Simulation summary

Within HSE06, Cd2TeSO8 [P-4m2] (at 0.5 GPa) (remark: doubtful: the cell may not be fully relaxed) is found to have a computed E_gap of 3.94 eV.
Within vdW-DF, cubic Mg-Nb-Os-Al compound MgNbOsAl [F-43m] is found to have a K0 of 160 GPa.
Within r2SCAN+rVV10, cubic perovskite lead hafnium oxide is found to have an average electron effective mass of 0.28 m_e.
monoclinic AgCuSi4P6 [Cm] was studied in PBEsol, where its volume equals 18.4 Å³/atom.
BaPdS2 [Cmcm] was studied in optB88-vdW, where its volume equals 26.0 Å³/atom.
Within HSE06, HfZrV6Ge4 [Amm2] (-1.2% biaxial strain in the (001) plane) (remark: doubtful: the average over energy may be far from the value at the Fermi level itself, and can even change the other way) is found to have a density of states within about 0.4 eV of the Fermi energy of 0.298 states/eV per atom.
MgLaIrGe2 [F222] (F222 order) was studied in r2SCAN, where its volume equals 19.9 Å³/atom.
Si5C3 [P-4m2] (at 1.5 GPa) was studied in TPSS, where its volume equals 11.8 Å³/atom.
monoclinic Sn3Pb3Se2Te4 [C2/m] was studied in PET-MAD-S 1.6 (machine-learned potential), where its volume equals 32.4 Å³/atom.
tetragonal Cs2TeO2F4 [I4/mmm] was studied in PBEsol (remark: doubtful), where its mh* (harmonic average over directions) equals 3.472 m_e.
orthorhombic carbon diselenide (CSe2) [Pbcn] was studied in GW (G0W0@HSE06), where its computed Eg (direct) equals 4.853 eV.
Within EAM (force field), tetragonal Co-Pt-Pd-Ni compound CoPtPdNi5 [P4/mmm] (-1% uniaxial strain along [110]) is found to have a volume of 11.8 Å³/atom.